DFT results

r2SCAN+rVV10 with HSE06 band edges predicts that the Ag(111) (Fm3̄m)/La₂Hf₂O₇(110) (Fd3̄m) interface (remark: this method failed a lab check: a barrier's change between two metals on one substrate) has a barrier height ΦBn of 2.59 eV and a barrier height ΦBp of 3.31 eV.
HSE06 + spin-orbit coupling gives the Al₀.₉₃₇₅Ga₀.₀₆₂₅P₀.₈₁₂₅Sb₀.₁₈₇₅–Al₀.₆₈₇₅Ga₀.₃₁₂₅As₀.₄₃₇₅P₀.₅₆₂₅ heterointerface grown on GaAs(001) a conduction-band edge of Al₀.₆₈₇₅Ga₀.₃₁₂₅As₀.₄₃₇₅P₀.₅₆₂₅ above that of Al₀.₉₃₇₅Ga₀.₀₆₂₅P₀.₈₁₂₅Sb₀.₁₈₇₅ of 0.148 eV, a valence-band edge of Al₀.₉₃₇₅Ga₀.₀₆₂₅P₀.₈₁₂₅Sb₀.₁₈₇₅ above that of Al₀.₆₈₇₅Ga₀.₃₁₂₅As₀.₄₃₇₅P₀.₅₆₂₅ of 0.100 eV, a calculated bandgap of Al₀.₉₃₇₅Ga₀.₀₆₂₅P₀.₈₁₂₅Sb₀.₁₈₇₅ of 1.62 eV and a calculated bandgap of Al₀.₆₈₇₅Ga₀.₃₁₂₅As₀.₄₃₇₅P₀.₅₆₂₅ of 1.87 eV.
r2SCAN+rVV10 gives Mg₂Sn(110) (Fm3̄m) on top of Ga₂AsP(100) (P4̄m2) [zincblende (110)] an interface separation energy of 0.950 J m-2, a shortest interfacial contact distance of 2.53 Å and a dipole-induced potential shift at the interface of -0.860 eV.
r²SCAN predicts that BiPt/amorphous HfO₂ (remark: a learned potential made the glass; this method failed a lab check: effective work function on HfO₂) has an effective metal work function of 4.33 eV.